compound; system; method; remark; result
the gas-phase reaction Zn(OMe)2 → ZnH(OMe) + HCHO; -; ωB97M(2)//PBE0-D3(BJ); not checked against measurements; enthalpy of reaction at 298 K 98.2 kJ mol⁻¹
hydrolytic cleavage by H3O⁺(aq) of the Si–O bond in Si(NH2)2(OH)-OSiH3 (a molecular model of SiO_xN_y); plus 3 explicit H2O, etchant conc. 1 M, proceeding associatively; r2SCAN-D4/SMD//B3LYP-D4; "this method missed its lab check; probably overstates the barrier, as another protonated group would leave first"; "Gibbs energy of activation at 25 °C taken as the largest increase from the reactants or any preceding minimum 58.4 kJ mol⁻¹; log10 of the pseudo-first-order Eyring rate constant per bond in s⁻¹ at 25 °C and 1 mol/L etchant 2.6"
zinc-blende silicon carbide; Ga dopant on a Si site, ground-state configuration in each charge state; DD-r2SCAN; not checked against measurements; "lowest principal value of the force dipole tensor at defect charge q = 0 (positive when it dilates the crystal) 2.1 eV; intermediate eigenvalue of the elastic dipole tensor in charge state 0 (positive for lattice expansion) 8.7 eV; P1 in the 0 charge state (elastic dipole principal values ordered P1 ≥ P2 ≥ P3, positive for dilatation of the crystal) 8.7 eV"
amorphous In-Ga-Zn-O (In:Ga:Zn = 5:1:6); "Zn atom (bonded to 5 O; 3.45 Å from the defect) at an O vacancy (charge +2; the missing O was bonded to 2 In and 2 Zn; nearest metals Zn at 2.0 Å, Zn at 2.4 Å, In at 2.4 Å, In at 2.7 Å and Zn at 3.0 Å)"; HSE06 on r2SCAN geometries; "such values missed their lab check; a learned potential made the glass"; C_Q(⁶⁷Zn) -18.9 MHz
bare Mo(110); ordered monolayer of the carboxylic acid C3H6O2 (R-COOH → RCOO* + ½ H2, R = ethyl), 3.58 molecules per nm², 1 per cell; rev-vdW-DF2; "this kind of calculation missed its lab check; such changes were mostly too negative; a carboxylate has bent over, and binds through its carbon too"; work-function modification Δϕ due to the coating -0.95 eV
H-terminated Si(100)-(2×1), one H per surface dimer atom; reaction Si-H* + Ru(C6H6)(chd) → Si-Ru(C6H6)(chd·H)* (Ru(C6H6)(chd) = (benzene)(1,3-cyclohexadiene)ruthenium), 1.18 nm² supercell; optB88-vdW//r2SCAN+rVV10; not checked against measurements; reaction energy from the separated reactants to the adsorbed products -0.75 eV
low-density amorphous structure of InGaZnO4 at 4.75 grams per cubic centimetre; 24 Zn atoms, defect-free quenched configuration #8; LAK on r2SCAN geometries; "such values missed their lab check; a learned potential made the glass"; "mean absolute ⁶⁷Zn quadrupolar coupling constant C_Q over all sites 32.6 MHz; mean abs(C_Q) of ⁶⁷Zn (5 sites, Zn–O CN = 3) 50.5 MHz; mean abs(C_Q) of ⁶⁷Zn (17 sites, Zn–O CN = 4) 27.9 MHz"
clean rhodium (111) surface; ordered monolayer of the thiol C12H26S (R-SH → RS* + ½ H2, R = dodecyl), areal density 5.36 nm⁻², 1-molecule supercell; r2SCAN+rVV10 on rev-vdW-DF2 geometries; not checked against measurements; "monolayer formation energy per molecule from the uncoated substrate and the vapor (negative values favorable) -2.91 eV; bare-surface work function Φ0 5.25 eV"
missing O atom near the interface of amorphous HfO2 with amorphous SiO2; 5.4 Å into the amorphous SiO2 from interface 1, total charge 0, reaction: Si-Si + H2 → Si-H + H-Si; DFT-r2SCAN; "one path at one site in one model; the products have a lower arrangement; not checked against measurements"; "Ea,rev 1.75 eV; reaction energy (negative = exothermic) 1.54 eV"
the reaction Ir(cod)(Cp)* → Ir(Cp)* + cod* on Ir(111); cod: 1,5-cyclooctadiene; r2SCAN+rVV10//rev-vdW-DF2; "the same calculation in rev-vdW-DF2 missed its lab check; DFT didn't follow the whole path"; "transition-state energy relative to the adsorbed reactant 1.73 eV; saddle-point energy with respect to the gaseous reactant 0.17 eV"
gaseous H2NO; name: aminoxyl radical; ωB97M-V//ωB97X-D3(BJ); not checked against measurements; "vertical ionisation energy (VIE) 9.63 eV; AIE 9.19 eV; electron affinity (adiabatic) 0.08 eV; vertical detachment energy (VDE) of the anion 0.66 eV"
gaseous RhOI⁻; quartet, anion of: iodooxorhodium; ωB97M-V//ωB97X-D3(BJ); the doublet is spin-contaminated, so the true gap may differ much; electronic spin-state splitting E_doublet − E_quartet 0.36 eV